Calculations on the (010) Ag4SiSe4 surface (space group Cm, #8) (film thickness 17.6 Å) with vdW-DF-cx (remark: doubtful: it includes the strain energy of another functional's geometry) yield a surface energy per unit area of 0.36 J m⁻².